Compound  Symmetry  System  Functional  Result
B2 Co3 Sc1  P6/mmm  [11-20] axis strained by +3%, remaining dimensions unchanged  r²SCAN  density of states within about 0.2 eV of the Fermi level 0.524 states/eV per atom; energy relative to the unstrained cell 10.93 meV/atom; uniaxial stress, positive in tension 11.23 GPa
Al2 Ga3 N4 P1  Cm  -  PET-OMat-S (machine-learned potential)  volume 12.7 Å³ per atom